First-principles data

rev-vdW-DF2 run on clean NiSi(010) with adsorbed TaF5, face indexed in Pnma with b the shortest axis, adsorbed without dissociation, 0.89/nm² (remark: partly dissociated, with a bond stretched by over 18%; the thin slab distorts; at best metastable, as a reacted form is lower in r2SCAN+rVV10) finished: shortest interfacial Ta-Ni bond, adsorbate Ta to substrate Ni = 2.58 Å